| Compound | Symmetry | Case | Method | Result |
|---|---|---|---|---|
| ZnGaSn | F-43m | 119Sn Mössbauer spectrum | r2SCAN | δ_IS (Sn, rel. to CaSnO₃ or SnO₂) 2.40 mm/s; Mössbauer quadrupole splitting of tin 0.00 mm/s |
| potassium silver nickel chloride K₃Ag₂NiCl₈ | P-3m1 | - | r²SCAN+U+rVV10 | shortest Ni–Cl distance 2.36 Å; shortest Ag–Cl distance 2.37 Å; shortest K–Cl distance 2.94 Å |